[rVV10] In3CuPd12 in No. 123, Cd incorporated on the Pd sublattice (Cd_Pd) (site 1 of 5), on 1 of 24 sublattice sites: density of states within about 0.4 eV of the Fermi energy = 0.778 states/eV per atom
[optB88-vdW] IrRb2F6 in No. 225 (remark: doubtful: the average over energy may be far from the value at the Fermi level itself, and can even change the other way): density of states within about 0.4 eV of the Fermi energy = 0.612 states/eV per atom, spin polarization near the Fermi level = -50.54 %
[hybrid DFT (HSE06)] hexagonal PdTe (remark: doubtful): density of states within about 0.4 eV of the Fermi energy = 0.360 states/eV per atom
[optB88-vdW] La5NS4 in C2/m, Zr substituting for La (site 2 of 3), 1 in 15: density of states within about 0.4 eV of the Fermi energy = 0.397 states/eV per atom
[DFT-PBEsol] IrCr4Mo in No. 216, neutral Ir-on-Cr antisite defect (Ir_Cr), 24 atoms/cell: density of states within about 0.4 eV of the Fermi energy = 0.887 states/eV per atom
[DFT-PBEsol] Y4Au2InGa in C2/m: density of states within about 0.4 eV of the Fermi energy = 0.809 states/eV per atom
[DFT-PBEsol] Al4Cd3PtSr2 in No. 115 (remark: doubtful): density of states within about 0.4 eV of the Fermi energy = 0.444 states/eV per atom
[WC] RuSc6TeSe in No. 174: density of states within about 0.4 eV of the Fermi energy = 0.999 states/eV per atom
[rSCAN] Al4AuSrGe2 in No. 166, neutral vacant Sr site (Va_Sr), 32 atoms/cell: density of states within about 0.4 eV of the Fermi energy = 0.267 states/eV per atom
[DFT (r2SCAN)] Ga2AuSe4 in No. 111, neutral Ga-on-Au antisite defect (Ga_Au), 28 atoms/cell: density of states within about 0.4 eV of the Fermi energy = 0.330 states/eV per atom
[DFT (r2SCAN)] Cu2Co5Ru in No. 187, Ni incorporated on the Cu sublattice (Ni_Cu), 12.5% Ni doping: density of states within about 0.4 eV of the Fermi energy = 0.770 states/eV per atom, spin polarization near the Fermi level = -51.82 %, cell spin magnetic moment = 40.5 Bohr magnetons, maximum site-projected spin moment = 1.990 Bohr magnetons
[HSE03] Al3Ru2 in No. 139: density of states within about 0.4 eV of the Fermi energy = 0.212 states/eV per atom
[r2SCAN+rVV10] PdAu4Al in Amm2, Ag substituting for Pd, 1 in 6: density of states within about 0.4 eV of the Fermi energy = 0.319 states/eV per atom
[DFT (r2SCAN)] EuKSiS4 in No. 11: density of states within about 0.4 eV of the Fermi energy = 0.423 states/eV per atom, spin polarization near the Fermi level = 70.02 %, maximum site-projected spin moment = 6.191 Bohr magnetons
[optB88-vdW] CuIrMg4 in No. 123, neutral interstitial C (C_i), 24 atoms/cell: density of states within about 0.4 eV of the Fermi energy = 0.298 states/eV per atom
[r2SCAN+SOC] rock-salt TaC in Fm-3m, Ag substituting for Ta, 1 in 27: density of states within about 0.4 eV of the Fermi energy = 0.274 states/eV per atom
[BLYP] YRu2Ga2B in P4/mmm, Co substituting for Ru, 1 in 8: density of states within about 0.4 eV of the Fermi energy = 0.407 states/eV per atom
[hybrid DFT (HSE06)] Ta2Ge in No. 140: density of states within about 0.4 eV of the Fermi energy = 0.453 states/eV per atom
[r2SCAN+D3(BJ)-ATM] paramelaconite (Cu4O3), P incorporated on the O sublattice (P_O) (site 1 of 2), on 1 of 12 sublattice sites: density of states within about 0.4 eV of the Fermi energy = 0.237 states/eV per atom, spin polarization near the Fermi level = -29.12 %, cell spin magnetic moment = 3.008 Bohr magnetons, maximum site-projected spin moment = 0.553 Bohr magnetons
[DFT-PBEsol] Rh2Mo in No. 63, neutral Mo-on-Rh antisite defect (Mo_Rh) (next to 4 Mo and 8 Rh), 36 atoms/cell: density of states within about 0.4 eV of the Fermi energy = 0.783 states/eV per atom
[HSEsol] W3V2N5 in No. 8, neutral vacant vanadium site (Va_V) (site 1 of 2), 30 atoms/cell: density of states within about 0.4 eV of the Fermi energy = 0.258 states/eV per atom
[DFT (r2SCAN)] Sc6As3PS2 in No. 12, neutral Sc self-interstitial (Sc_i), 36 atoms/cell: density of states within about 0.4 eV of the Fermi energy = 0.413 states/eV per atom
[DFT-PBEsol] Sn3Si3CGe5 in Cm, As substituting for Ge (site 1 of 5), 1 in 15: density of states within about 0.4 eV of the Fermi energy = 0.156 states/eV per atom
[DFT (r2SCAN)] Co8TaTi3 in No. 115 (remark: doubtful): density of states within about 0.4 eV of the Fermi energy = 1.121 states/eV per atom, spin polarization near the Fermi level = -17.64 %, maximum site-projected spin moment = 1.511 Bohr magnetons
[DFT (r2SCAN)] Zn2Cu2Mg3P4 in No. 164, S incorporated on the P sublattice (S_P) (3-fold site), on 1 of 12 sublattice sites: density of states within about 0.4 eV of the Fermi energy = 0.144 states/eV per atom
[r2SCAN+rVV10] double perovskite WFeLaNaO6, Lu incorporated on the La sublattice (Lu_La), on 1 of 4 sublattice sites: density of states within about 0.4 eV of the Fermi energy = 0.123 states/eV per atom, spin polarization near the Fermi level = -98.88 %, cell spin magnetic moment = 16 Bohr magnetons, maximum site-projected spin moment = 3.596 Bohr magnetons
[DFT (r2SCAN)] Rh7Ru in No. 225, neutral vacant Rh site (Va_Rh) (next to 12 Rh), 32 atoms/cell: density of states within about 0.4 eV of the Fermi energy = 1.299 states/eV per atom
[HISS] Sn7Ge2Si5 in No. 44, Bi incorporated on the Sn sublattice (Bi_Sn) (site 6 of 7), on 1 of 14 sublattice sites: density of states within about 0.4 eV of the Fermi energy = 0.172 states/eV per atom
[DFT-PBEsol] NbTaBa2O6 in No. 225 (remark: doubtful): density of states within about 0.4 eV of the Fermi energy = 0.294 states/eV per atom
[r2SCAN+SOC] Ga2AuPt in No. 164: density of states within about 0.4 eV of the Fermi energy = 0.339 states/eV per atom
[hybrid DFT (HSE06)] Y2La2O in No. 123: density of states within about 0.4 eV of the Fermi energy = 0.765 states/eV per atom
[hybrid DFT (HSE06)] RuO2 in P42/mnm: density of states within about 0.4 eV of the Fermi energy = 0.226 states/eV per atom